1. LaIr$_{2}$B$_{2}$N (Fmmm, No. 69): r2SCAN theoretical band gap 0.0 eV